First-principles data

With HSE06, we obtain for Ca₂MnBr₆ (space group No. 162) a theoretical band gap of 5.07 eV.